formula  symmetry  functional  absorption of a small sphere in water (400 to 700 nm) [μm²/μm³]  absorption of a small sphere in water (700 to 1350 nm) [μm²/μm³]
orthorhombic RhPt₂CuO₆  No. 65  r2SCAN+U  9.7  7.5